DFT results

compound; functional; segregation energy from the bulk [eV]; shift of the electron barrier [eV]; volume added by the dopant [Å³]
in-film Se-on-Si substitution with 7 Ti and 2 Si neighbours at the a-Ti0.50Si0.50-on-Si contact (site 6, wide sample 3); r2SCAN (VASP, relaxed); -1.22; 0.0377; 7.05